First-principles data

Task: estimate the DFT-PBEsol result for Nb2TaK3O9 [No. 99] (+2% uniaxial deformation along [110]).
Answer: mean transverse strain -0.620 %

Q: What does DFT-PBE give for Al3Ni2 [R-3m] (+2% uniaxial strain along [0001])?
A: The mean transverse strain is -0.708 %.

Q: What does DFT-PBE give for SnNi2Sc2 [No. 127] (-1.5% uniaxial deformation along [001])?
A: The mean transverse strain is 0.533 %.

Task: estimate the PBE+D3(BJ) result for ordered Hf0.2Ti0.8Se2 [No. 164] (-1.5% uniaxial deformation along [1-100]).
Answer: mean transverse strain 0.288 %

Task: estimate the DFT-PBE result for LuY2LaO6 [No. 156] (+4.5% uniaxial deformation along [0001]).
Answer: mean transverse strain -1.063 %

Q: What does DFT-PBE give for β-HgCu2I4 [No. 121] (-1.2% uniaxial deformation along [110])?
A: The mean transverse strain is 0.325 %.

Q: What does DFT (r2SCAN) give for Fe2Se3O9 [No. 176] (+3% uniaxial deformation along [0001]) (remark: not the ground state)?
A: The mean transverse strain is -0.635 %.

Task: estimate the DFT-PBE result for VTa2C3 [No. 164] (-2.4% uniaxial deformation along [0001]).
Answer: mean transverse strain 0.672 %

Q: What does DFT-PBEsol give for Cd2MgTe3 [No. 156] (-1.2% uniaxial deformation along [11-20])?
A: The mean transverse strain is 0.409 %.

Task: estimate the DFT-PBE result for HfRbCsF6 [No. 156] (+1% uniaxial deformation along [11-20]).
Answer: mean transverse strain -0.311 %

Task: estimate the rev-vdW-DF2 result for In2Hg3S6 [No. 156] (+1% uniaxial deformation along [11-20]).
Answer: mean transverse strain -0.443 %

Q: What does DFT-PBE give for ordered Si0.5Ge0.25Sn0.25 [No. 156] (+0.75% uniaxial deformation along [11-20])?
A: The mean transverse strain is -0.139 %.

Q: What does PBE+D3(BJ) give for Sn2Ti2S7Se [No. 156] (+1.2% uniaxial deformation along [1-100])?
A: The mean transverse strain is -0.258 %.

Q: What does DFT-PBEsol give for Mn8Zr3Si [No. 156] (-2.4% uniaxial deformation along [0001])?
A: The mean transverse strain is 0.829 %.

Q: What does PBE+D3(BJ) give for ordered W0.25Mo0.75S2 [No. 187] (+1.5% uniaxial deformation along [11-20])?
A: The mean transverse strain is -0.276 %.

Task: estimate the DFT (r2SCAN) result for TiZrBa2O6 [No. 123] (+2% uniaxial deformation along [001]).
Answer: mean transverse strain -0.445 %